Computed values

zinc-blende InAs (space group F-43m), Sc on In's site
functional: r2SCAN+rVV10
nearest-neighbour Sc–As distance, charge state 0: 2.62 Å
off-centre displacement of the Sc atom at charge 0: 0.11 Å